- adsorbed SiH3OH on Mo(110): rev-vdW-DF2 (remark: some starts fell apart, so it may be short-lived) shortest Si–Mo bond length between adsorbate and surface 2.50 Å, shortest H–Mo bond length between adsorbate and surface 1.81 Å, O–H bond length in the adsorbate 0.97 Å, O–Si bond length in the adsorbate 1.65 Å, longest intra-adsorbate Si-H bond length 1.77 Å